Simulation summary

| crystal | space group | case | method | remark | result |
|---|---|---|---|---|---|
| bare Pd(111) surface | - | Cl atom (bonded to 3 Pd of the surface) of the adsorbed product of the step MoCl5 → MoCl4* + Cl*, adsorbed at an areal density of 0.95/nm² | PBEsol ΔSCF on r2SCAN+rVV10 geometries | not checked against measurements; may be in another magnetic state; the product may have lower forms | Cl 2p3/2 binding energy shift relative to Cl bonded to H in gas-phase HCl (work function of the adsorbate-free surface added) -3.89 eV |
| zinc blende polymorph of Zn0.67Mg0.33O with an anion-site Se fraction of 2.08% | - | fully relaxed Zn32Mg16O47Se supercell, one special quasi-random structure | r2SCAN+rVV10 | not checked against measurements | a 4.563 Å |
| 4H-SiC | P63mc | F on C's site next to vanadium (V, which isn't a vacancy) on Si's site, 4H polytype, charge +3, spin 1/2, on the quasi-cubic site of C and the quasi-cubic site of Si, about C1 symmetry | PBEsol on HSE06 geometries | - | N↑ − N↓ summed over all C atoms 0.07 electrons; N↑ − N↓ summed over all F atoms 0.01 electrons; N↑ − N↓ summed over all Si atoms 0.09 electrons; N↑ − N↓ summed over all V atoms 0.82 electrons |
| IrAl | Pm-3m | Ni diffusion by exchange with a vacancy, substitutional on the Al site, paired with V_Al | r²SCAN | not checked against measurements; the ideal crystal is unstable in this method; activation energies built on it missed their lab check | migration barrier in all three dimensions 2.68 eV; energy of the highest solute–vacancy exchange transition state above the lowest-energy solute–vacancy pair 2.68 eV |